hybrid DFT (HSE06) run on silver sulfite (Ag2SO3) (P2_1/c, #14) finished: calculated lowest direct bandgap = 3.578 eV [experimental value: optical gap 3.31 eV (powder, UV-vis diffuse reflectance)]
PET-MAD-S 1.6 (machine-learned potential) run on ordered In0.2Ga0.2Al0.6P (R3m, #160) finished: V/N = 21.5 Å³ per atom